DFT results

CuAl2-type AgIn2, substitutional Ti impurity at the In site (TiIn), 1 in every 16 substituted; rev-vdW-DF2 (remark: doubtful: it includes the strain energy of another functional's geometry); substitution energy: 0.8 eV